Relaxed structures from a DFT study of S on Ge's site at the Lomer edge dislocation in Ge (Fd-3m)

They can include metastable forms and reference structures, such as a clean host or a free molecule. Learned potentials proposed many of the starting structures, and made any amorphous part.

The defect in the dipole's cell (Ge559S, charge -2), relaxed in r2SCAN:
560
Lattice="19.962 -20.1924 -2.0262 19.9653 20.1924 1.9898 0 0 16.0607" pbc="T T T"
Ge 20.04 -18.035 -0.019
Ge 18.157 -16.553 -0.019
Ge 22.148 -16.592 -0.022
Ge 20.493 -12.27 -0.019
Ge 24.508 -12.273 -0.023
Ge 16.588 -12.209 -0.015
Ge 12.65 -12.097 -0.015
Ge 14.657 -10.77 -0.015
Ge 18.565 -10.788 -0.016
Ge 22.507 -10.822 -0.021
Ge 26.578 -10.848 -0.025
Ge 8.656 -6.77 -0.008
Ge 12.655 -6.769 -0.012
Ge 16.539 -6.601 -0.014
Ge 20.429 -6.477 -0.018
Ge 24.463 -6.447 -0.023
Ge 28.586 -6.314 -0.027
Ge 32.67 -6.325 -0.032
Ge 10.656 -5.473 -0.01
Ge 6.791 -5.262 -0.008
Ge 14.523 -5.261 -0.013
Ge 18.384 -5.054 -0.016
Ge 22.379 -5.018 -0.019
Ge 26.439 -4.953 -0.023
Ge 34.82 -4.957 -0.034
Ge 30.648 -4.789 -0.03
Ge 9.41 -1.309 -0.009
Ge 11.904 -1.307 -0.011
Ge 5.642 -0.819 -0.005
Ge 15.662 -0.82 -0.015
Ge 27.756 -0.766 -0.026
Ge 1.606 -0.743 -0.003
Ge 19.664 -0.739 -0.018
Ge 37.489 -0.692 -0.037
Ge 23.67 -0.577 -0.02
Ge 33.375 -0.563 -0.033
Ge 28.412 -2.049 1.942
Ge 28.797 2.513 1.933
Ge 26.814 3.869 1.947
Ge 19.68 -19.443 1.989
Ge 22.334 -15.156 1.986
Ge 18.349 -15.133 1.989
Ge 20.391 -13.699 1.988
Ge 24.428 -13.74 1.984
Ge 16.51 -13.584 1.991
Ge 10.648 -9.429 1.998
Ge 14.668 -9.426 1.993
Ge 18.575 -9.388 1.991
Ge 22.518 -9.367 1.985
Ge 26.586 -9.346 1.982
Ge 30.615 -9.341 1.98
Ge 8.636 -8.103 1.999
Ge 12.662 -8.103 1.996
Ge 16.596 -7.978 1.992
Ge 20.512 -7.91 1.987
Ge 24.522 -7.917 1.982
Ge 28.601 -7.83 1.98
Ge 10.661 -4.17 1.998
Ge 6.881 -3.9 2
Ge 14.444 -3.897 1.996
Ge 18.208 -3.634 1.99
Ge 22.229 -3.537 1.951
Ge 26.37 -3.497 1.99
Ge 34.963 -3.495 1.975
Ge 30.683 -3.309 2.024
Ge 8.886 -2.598 1.999
Ge 12.435 -2.596 1.997
Ge 5.2 -2.217 2.002
Ge 16.128 -2.214 1.993
Ge 20.084 -2.136 1.985
Ge 37.154 -2.112 1.971
Ge 24.184 -2.044 1.976
Ge 32.993 -1.986 1.978
Ge 8.279 1.973 2.002
Ge 13.014 1.973 1.995
Ge 4.105 2.114 2.005
Ge 17.155 2.123 1.991
Ge 21.12 2.185 2.003
Ge 36.044 2.218 1.972
Ge 32.353 2.588 1.966
Ge 10.647 3.242 1.998
Ge 6.304 3.494 2.002
Ge 14.974 3.51 1.993
Ge 19.043 3.64 1.992
Ge 22.92 3.757 2.007
Ge 34.358 3.897 1.974
Ge 30.547 4.13 1.965
Ge 8.625 7.825 2
Ge 12.666 7.829 1.996
Ge 16.735 7.936 1.993
Ge 20.732 7.958 1.993
Ge 24.655 7.99 1.986
Ge 28.588 8.101 1.981
Ge 10.649 9.335 1.998
Ge 14.675 9.353 1.996
Ge 18.729 9.399 1.992
Ge 22.683 9.411 1.986
Ge 26.587 9.429 1.983
Ge 30.605 9.425 1.98
Ge 24.742 13.589 1.983
Ge 16.828 13.747 1.992
Ge 20.863 13.707 1.988
Ge 22.904 15.139 1.986
Ge 18.922 15.163 1.989
Ge 24.956 2.366 2.056
Ge 27.871 -0.626 3.934
Ge 25.607 0.798 3.944
Ge 20.045 -18.034 3.996
Ge 18.164 -16.551 3.997
Ge 22.151 -16.59 3.994
Ge 20.493 -12.269 3.995
Ge 24.508 -12.273 3.992
Ge 16.588 -12.21 3.999
Ge 12.649 -12.102 3.997
Ge 14.655 -10.773 3.998
Ge 18.564 -10.788 3.997
Ge 22.507 -10.821 3.992
Ge 26.578 -10.85 3.989
Ge 8.657 -6.771 4.007
Ge 12.655 -6.772 4.004
Ge 16.538 -6.604 4
Ge 20.437 -6.464 3.982
Ge 24.451 -6.453 3.989
Ge 28.58 -6.324 3.994
Ge 32.683 -6.342 4.004
Ge 10.656 -5.474 4.005
Ge 6.792 -5.262 4.008
Ge 14.522 -5.263 4.003
Ge 18.381 -5.053 3.997
Ge 22.386 -4.992 3.972
Ge 26.426 -4.965 3.991
Ge 34.82 -4.956 3.984
Ge 30.655 -4.828 4.008
Ge 9.412 -1.307 4.005
Ge 11.906 -1.305 4.005
Ge 5.642 -0.819 4.01
Ge 15.673 -0.819 4
Ge 1.605 -0.743 4.013
Ge 19.696 -0.739 3.995
Ge 23.715 -0.698 4.001
Ge 37.488 -0.69 3.978
Ge 33.378 -0.557 3.982
Ge 7.872 0.556 4.009
Ge 13.442 0.561 4.002
Ge 3.763 0.696 4.013
Ge 17.541 0.711 3.996
Ge 21.567 0.773 3.995
Ge 35.606 0.821 3.981
Ge 29.341 1.292 3.984
Ge 31.837 1.307 3.98
Ge 10.645 4.776 4.005
Ge 6.439 4.957 4.01
Ge 14.843 4.965 4.002
Ge 18.884 5.058 4.004
Ge 22.834 5.119 4.032
Ge 26.721 5.236 3.973
Ge 34.462 5.262 3.981
Ge 30.585 5.446 3.971
Ge 8.598 6.308 4.008
Ge 12.692 6.314 4.004
Ge 16.805 6.475 4.002
Ge 20.806 6.542 4.008
Ge 24.721 6.608 3.987
Ge 28.59 6.752 3.978
Ge 32.584 6.754 3.977
Ge 14.682 10.85 4.004
Ge 18.743 10.843 4.001
Ge 22.693 10.804 3.994
Ge 26.594 10.77 3.991
Ge 24.67 12.218 3.992
Ge 16.744 12.286 4.001
Ge 20.762 12.281 3.996
Ge 12.678 12.36 4.006
Ge 19.108 16.597 3.997
Ge 23.091 16.556 3.994
Ge 21.212 18.04 3.995
Ge 19.681 -19.442 6.004
Ge 22.336 -15.155 6.002
Ge 18.353 -15.131 6.005
Ge 20.393 -13.697 6.003
Ge 24.429 -13.739 5.999
Ge 16.515 -13.579 6.01
Ge 10.644 -9.439 6.012
Ge 14.665 -9.431 6.009
Ge 18.578 -9.384 6.001
Ge 22.513 -9.368 6
Ge 26.581 -9.349 5.997
Ge 30.614 -9.347 5.996
Ge 8.636 -8.105 6.014
Ge 12.658 -8.11 6.01
Ge 16.593 -7.98 6.008
Ge 20.514 -7.902 5.995
Ge 24.516 -7.92 5.998
Ge 28.596 -7.837 5.998
Ge 10.658 -4.17 6.013
Ge 6.88 -3.899 6.014
Ge 14.44 -3.897 6.01
Ge 18.2 -3.636 6.005
Ge 22.183 -3.594 6.001
Ge 26.281 -3.513 6
Ge 34.948 -3.491 5.989
Ge 30.615 -3.264 5.995
Ge 8.885 -2.596 6.013
Ge 12.432 -2.597 6.012
Ge 5.198 -2.217 6.017
Ge 16.124 -2.215 6.008
Ge 20.078 -2.145 6.002
Ge 24.099 -2.107 6.008
Ge 37.146 -2.109 5.986
Ge 28.243 -1.98 5.986
Ge 32.972 -1.975 5.99
Ge 8.281 1.973 6.016
Ge 13.025 1.973 6.01
Ge 4.107 2.114 6.021
Ge 17.18 2.119 6.004
Ge 21.181 2.165 6.004
Ge 25.13 2.22 5.969
Ge 36.054 2.22 5.988
Ge 28.818 2.583 5.992
Ge 32.37 2.594 5.99
Ge 10.652 3.241 6.013
Ge 6.306 3.494 6.017
Ge 14.99 3.506 6.009
Ge 19.085 3.621 6.005
Ge 23.055 3.656 6.001
Ge 26.816 3.894 5.995
Ge 34.373 3.902 5.992
Ge 30.59 4.161 5.992
Ge 8.626 7.823 6.015
Ge 12.669 7.827 6.011
Ge 16.739 7.933 6.008
Ge 20.737 7.953 6.014
Ge 24.663 7.982 5.997
Ge 28.585 8.088 5.99
Ge 10.65 9.333 6.013
Ge 14.677 9.35 6.011
Ge 18.733 9.396 6.01
Ge 22.688 9.404 5.999
Ge 26.59 9.425 5.997
Ge 30.601 9.416 5.99
Ge 24.743 13.589 5.999
Ge 16.827 13.75 6.009
Ge 20.864 13.707 6.004
Ge 22.904 15.139 6.001
Ge 18.922 15.163 6.005
Ge 20.045 -18.034 8.012
Ge 22.151 -16.59 8.009
Ge 18.164 -16.55 8.012
Ge 20.492 -12.268 8.013
Ge 24.506 -12.272 8.008
Ge 16.593 -12.203 8.017
Ge 12.65 -12.101 8.025
Ge 14.656 -10.772 8.02
Ge 18.57 -10.778 8.015
Ge 22.505 -10.82 8.01
Ge 26.575 -10.849 8.006
Ge 8.655 -6.771 8.021
Ge 12.652 -6.772 8.016
Ge 16.535 -6.604 8.015
Ge 20.42 -6.486 8.012
Ge 24.446 -6.46 8.008
Ge 28.568 -6.324 8.004
Ge 32.664 -6.324 7.998
Ge 10.654 -5.474 8.02
Ge 6.791 -5.262 8.021
Ge 14.52 -5.263 8.016
Ge 18.379 -5.055 8.014
Ge 22.364 -5.029 8.01
Ge 26.417 -4.966 8.008
Ge 34.811 -4.953 7.996
Ge 30.619 -4.793 8.001
Ge 9.411 -1.307 8.021
Ge 11.906 -1.306 8.019
Ge 5.642 -0.819 8.025
Ge 15.673 -0.82 8.015
Ge 1.606 -0.743 8.028
Ge 19.695 -0.746 8.011
Ge 23.725 -0.695 8.011
Ge 37.489 -0.69 7.993
Ge 27.825 -0.576 8.005
Ge 33.379 -0.559 7.998
Ge 7.873 0.556 8.024
Ge 13.443 0.56 8.017
Ge 3.763 0.696 8.028
Ge 17.544 0.706 8.011
Ge 21.57 0.76 8.009
Ge 25.596 0.826 8.006
Ge 35.609 0.822 7.996
Ge 29.349 1.299 8.003
Ge 31.845 1.309 8.001
Ge 10.648 4.776 8.02
Ge 6.44 4.957 8.025
Ge 14.85 4.964 8.015
Ge 18.899 5.05 8.009
Ge 22.875 5.072 8.007
Ge 26.731 5.259 8.005
Ge 34.467 5.265 8.001
Ge 30.598 5.464 8.002
Ge 8.599 6.307 8.022
Ge 12.697 6.312 8.018
Ge 16.817 6.468 8.012
Ge 20.838 6.512 8.009
Ge 24.723 6.61 8.006
Ge 28.6 6.763 8.004
Ge 32.596 6.766 8
Ge 14.689 10.839 8.024
Ge 18.742 10.847 8.012
Ge 22.697 10.8 8.007
Ge 26.596 10.766 8.005
Ge 24.672 12.216 8.006
Ge 12.685 12.343 8.029
Ge 16.743 12.287 8.015
Ge 20.765 12.278 8.01
Ge 19.102 16.599 8.012
Ge 23.088 16.557 8.009
Ge 21.208 18.042 8.01
Ge 19.68 -19.443 10.019
Ge 22.334 -15.156 10.018
Ge 18.35 -15.133 10.022
Ge 20.391 -13.698 10.02
Ge 24.428 -13.739 10.015
Ge 16.512 -13.58 10.023
Ge 10.648 -9.429 10.027
Ge 14.668 -9.425 10.026
Ge 18.579 -9.382 10.028
Ge 22.514 -9.368 10.02
Ge 26.581 -9.349 10.013
Ge 30.614 -9.346 10.007
Ge 8.636 -8.102 10.029
Ge 12.662 -8.103 10.026
Ge 16.596 -7.976 10.025
Ge 20.516 -7.901 10.031
Ge 24.516 -7.919 10.018
Ge 28.596 -7.836 10.01
Ge 10.658 -4.171 10.027
Ge 6.88 -3.899 10.029
Ge 14.439 -3.898 10.024
Ge 18.199 -3.636 10.022
Ge 22.182 -3.595 10.019
Ge 26.281 -3.512 10.015
Ge 34.948 -3.492 10.004
Ge 30.616 -3.267 10.008
Ge 8.884 -2.596 10.028
Ge 12.432 -2.597 10.027
Ge 5.198 -2.217 10.032
Ge 16.123 -2.216 10.023
Ge 20.077 -2.144 10.022
Ge 24.097 -2.106 10.016
Ge 37.146 -2.109 10
Ge 28.244 -1.981 10.023
Ge 32.972 -1.976 10.006
Ge 8.281 1.973 10.031
Ge 13.025 1.972 10.024
Ge 4.107 2.114 10.036
Ge 17.181 2.119 10.017
Ge 21.18 2.165 10.013
Ge 25.129 2.22 10.041
Ge 36.055 2.22 10.005
Ge 28.818 2.583 10.014
Ge 32.369 2.593 10.013
Ge 10.652 3.241 10.027
Ge 6.306 3.494 10.032
Ge 14.991 3.506 10.021
Ge 19.085 3.621 10.016
Ge 23.055 3.655 10.014
Ge 26.817 3.893 10.014
Ge 34.372 3.902 10.009
Ge 30.59 4.161 10.013
Ge 8.623 7.822 10.03
Ge 12.669 7.823 10.025
Ge 16.744 7.926 10.019
Ge 20.738 7.953 10.003
Ge 24.663 7.981 10.015
Ge 28.586 8.088 10.018
Ge 10.648 9.329 10.028
Ge 14.684 9.338 10.023
Ge 18.734 9.395 10.013
Ge 22.689 9.404 10.015
Ge 26.59 9.425 10.014
Ge 30.602 9.417 10.014
Ge 24.742 13.589 10.012
Ge 20.861 13.708 10.016
Ge 16.822 13.752 10.022
Ge 22.902 15.139 10.015
Ge 18.918 15.164 10.019
Ge 20.04 -18.035 12.027
Ge 18.156 -16.553 12.028
Ge 22.148 -16.591 12.024
Ge 20.493 -12.269 12.028
Ge 24.508 -12.273 12.024
Ge 16.588 -12.208 12.032
Ge 12.65 -12.096 12.035
Ge 14.657 -10.77 12.033
Ge 18.565 -10.787 12.031
Ge 22.507 -10.821 12.027
Ge 26.578 -10.849 12.021
Ge 8.656 -6.77 12.037
Ge 12.655 -6.769 12.034
Ge 16.539 -6.602 12.033
Ge 20.438 -6.463 12.043
Ge 24.452 -6.453 12.027
Ge 28.58 -6.324 12.014
Ge 32.683 -6.343 11.995
Ge 10.655 -5.473 12.035
Ge 6.791 -5.262 12.037
Ge 14.523 -5.261 12.033
Ge 18.382 -5.052 12.032
Ge 26.426 -4.965 12.025
Ge 34.821 -4.958 12.008
Ge 30.655 -4.828 11.996
Ge 9.411 -1.308 12.036
Ge 11.906 -1.305 12.034
Ge 5.642 -0.819 12.04
Ge 15.672 -0.819 12.03
Ge 1.605 -0.743 12.043
Ge 19.695 -0.741 12.03
Ge 23.711 -0.696 12.021
Ge 37.489 -0.691 12.008
Ge 33.377 -0.557 12.013
Ge 7.872 0.556 12.039
Ge 13.442 0.561 12.032
Ge 3.763 0.695 12.043
Ge 17.541 0.711 12.027
Ge 21.564 0.774 12.024
Ge 35.606 0.82 12.01
Ge 29.34 1.291 12.021
Ge 31.837 1.307 12.023
Ge 10.645 4.775 12.035
Ge 6.438 4.957 12.04
Ge 14.844 4.963 12.028
Ge 18.886 5.056 12.019
Ge 22.834 5.119 11.983
Ge 26.722 5.235 12.037
Ge 34.463 5.264 12.017
Ge 30.585 5.446 12.033
Ge 8.597 6.308 12.038
Ge 12.692 6.311 12.033
Ge 16.807 6.47 12.027
Ge 20.807 6.541 12.009
Ge 24.722 6.608 12.025
Ge 28.59 6.752 12.029
Ge 32.584 6.755 12.023
Ge 14.687 10.84 12.022
Ge 18.743 10.843 12.022
Ge 22.693 10.804 12.02
Ge 26.594 10.77 12.02
Ge 24.67 12.218 12.02
Ge 12.685 12.345 12.021
Ge 16.744 12.284 12.025
Ge 20.762 12.281 12.023
Ge 19.102 16.598 12.027
Ge 23.088 16.556 12.024
Ge 21.208 18.041 12.025
Ge 22.386 -4.992 12.05
Ge 27.871 -0.627 12.076
Ge 25.605 0.798 12.065
Ge 19.68 -19.445 14.034
Ge 22.333 -15.157 14.033
Ge 18.349 -15.133 14.036
Ge 20.391 -13.699 14.034
Ge 24.428 -13.74 14.03
Ge 16.51 -13.583 14.039
Ge 10.647 -9.429 14.043
Ge 14.667 -9.425 14.04
Ge 18.575 -9.388 14.038
Ge 22.517 -9.366 14.034
Ge 26.585 -9.346 14.028
Ge 30.615 -9.343 14.023
Ge 8.635 -8.102 14.045
Ge 12.662 -8.103 14.041
Ge 16.595 -7.977 14.039
Ge 20.512 -7.91 14.038
Ge 24.522 -7.917 14.034
Ge 28.6 -7.83 14.028
Ge 10.661 -4.17 14.043
Ge 6.881 -3.899 14.045
Ge 14.445 -3.895 14.041
Ge 18.21 -3.633 14.038
Ge 26.37 -3.496 14.024
Ge 34.964 -3.497 14.018
Ge 30.684 -3.306 13.978
Ge 8.886 -2.597 14.043
Ge 12.435 -2.596 14.042
Ge 5.2 -2.217 14.048
Ge 16.129 -2.212 14.039
Ge 20.086 -2.137 14.041
Ge 37.154 -2.112 14.015
Ge 24.184 -2.042 14.047
Ge 32.995 -1.987 14.017
Ge 8.278 1.973 14.047
Ge 13.013 1.973 14.039
Ge 17.154 2.122 14.031
Ge 21.12 2.185 14.017
Ge 36.044 2.218 14.021
Ge 24.957 2.367 13.953
Ge 32.354 2.589 14.036
Ge 10.646 3.242 14.043
Ge 6.303 3.494 14.048
Ge 14.972 3.51 14.038
Ge 19.043 3.638 14.033
Ge 22.92 3.757 14.007
Ge 34.359 3.899 14.024
Ge 30.547 4.13 14.039
Ge 8.625 7.824 14.044
Ge 12.667 7.826 14.039
Ge 16.736 7.934 14.032
Ge 20.733 7.957 14.022
Ge 24.655 7.989 14.026
Ge 28.588 8.101 14.026
Ge 10.649 9.333 14.042
Ge 14.675 9.351 14.036
Ge 18.729 9.398 14.029
Ge 22.683 9.41 14.028
Ge 26.587 9.429 14.028
Ge 30.604 9.425 14.024
Ge 24.742 13.589 14.028
Ge 16.829 13.747 14.034
Ge 20.863 13.707 14.032
Ge 22.904 15.139 14.031
Ge 18.922 15.163 14.034
Ge 22.23 -3.538 14.07
Ge 28.413 -2.049 14.07
Ge 4.104 2.114 14.051
Ge 28.797 2.512 14.074
Ge 26.815 3.869 14.063
Ge 13.434 0.562 16.048
Ge 17.52 0.717 16.042
Ge 21.493 0.816 16.041
Ge 35.603 0.814 16.026
Ge 29.307 1.118 16.034
S 25.165 1.243 16.036
Ge 31.815 1.284 16.031
Ge 14.839 4.969 16.046
Ge 18.875 5.064 16.041
Ge 22.822 5.135 16.037
Ge 26.723 5.275 16.036
Ge 34.462 5.263 16.03
Ge 30.587 5.455 16.032
Ge 12.689 6.316 16.049
Ge 16.798 6.48 16.044
Ge 20.796 6.551 16.039
Ge 24.71 6.622 16.036
Ge 28.6 6.771 16.034
Ge 32.587 6.759 16.03
Ge 14.683 10.847 16.045
Ge 18.743 10.841 16.041
Ge 22.692 10.803 16.037
Ge 26.593 10.77 16.036
Ge 24.669 12.218 16.036
Ge 16.744 12.285 16.043
Ge 20.762 12.281 16.039
Ge 12.679 12.358 16.047
Ge 19.108 16.597 16.042
Ge 23.091 16.556 16.039
Ge 21.212 18.04 16.04
Ge 7.872 0.555 16.054
Ge 3.763 0.695 16.058
Ge 10.644 4.777 16.051
Ge 6.438 4.957 16.055
Ge 8.597 6.309 16.053
